DFT results

[rev-vdW-DF2] SiIOH* → SiOH* + I* on the Si-terminated (10-11) surface of hexagonal MoSi2 (remark: this method missed its lab check; the saddle has no imaginary mode on a rigid slab; the barrier may be too low, as DFT didn't follow the whole path): reaction barrier measured from the adsorbed reactant = 0.41 eV